Compound  Space group  System  Theory  Remark  Result
beta-USi2  P6/mmm  +3% biaxial strain in the (10-10) plane, other dimensions held  PET-OMat-S (machine-learned potential)  -  elastic strain energy 24.71 meV/atom; average in-plane stress (tensile positive) 6.889 GPa
Sc$_{4}$ZrFe$_{5}$  P4/mmm  -  MACE-MPA-0 (machine-learned potential)  -  elastic stiffness constant C$_{44}$ 38.67 GPa; ν$_{H}$ 0.328; longitudinal wave velocity of the polycrystalline aggregate 5.543 km/s; isotropic aggregate V$_{S}$ 2.803 km/s; θ$_{D}$ from elastic constants 373.6 K
K$_{3}$VTe$_{4}$  I$\bar{4}$3m  -  GGA-PBEsol  without LO-TO splitting  highest Γ-point phonon frequency 295 cm^-1
Al$_{4}$B$_{3}$P$_{3}$As$_{4}$  R3m  -  GGA-PBEsol  -  hole effective mass (harmonic mean over directions) 0.277 mₑ
Lu$_{9}$ZnGa$_{2}$  Cmmm  in the Y$_{9}$ZnGa$_{2}$ lattice  GGA-PBEsol  -  average distance from each atom to its closest neighbor 3.167 Å; mean distance between the Lu site and its first-shell neighbors 3.345 Å
SnGaCl$_{5}$  Immm  -  HSE  -  computed min. direct gap 3.165 eV
GeO  I4/m  -  HSE06@PBE  -  computed min. direct gap 2.424 eV
Mg$_{2}$Zn$_{3}$O$_{5}$  Imm2  (001)-plane biaxial strain: -4.5%, cell clamped out of plane  r²SCAN  doubtful  hole effective mass (harmonic mean over directions) 0.971 mₑ